| Crystal | Space group | Theory | Remark | Energy of the lowest non-ferromagnetic order relative to the ferromagnetic state [meV per magnetic atom] |
|---|---|---|---|---|
| rhombohedral FeInO3 | R3m | r2SCAN+U | - | -198 |
| cubic Ba2FeOsO6 | Fm-3m | r2SCAN+U | - | -118 |
| tetragonal Ba2OsO5 | P4/mmm | r²SCAN | - | -116 |
| Fe2(PO4)F3 | Ima2 | GGA-PBE | - | -118 |
| monoclinic Rb2NiMn2O6 | C2/m | r²SCAN | the magnetic order is undecided | -37 |
| rhombohedral NiF3 (nickel(III) fluoride) | R-3 | r2SCAN+U | - | 9 |
| hexagonal KLiOs2O6 | P6_3/mmc | r²SCAN | - | -101 |
| monoclinic Fe2O3 (iron sesquioxide) | C2/m | r2SCAN+U | - | -255 |